Calculated properties

α-W (110)/TaC (100) interface, fit 2 by r2SCAN+rVV10 → work of interfacial separation 3.85 J/m2, shortest interatomic distance across the interface 2.17 angstrom, work function difference (W minus TaC) 1.41 eV
P42/mnm SnO2(100) on P21 Te2O5(001) by r2SCAN+rVV10 → work of interfacial separation 1.09 J/m2, shortest interatomic distance across the interface 2.06 angstrom, interfacial dipole shift 0.847 eV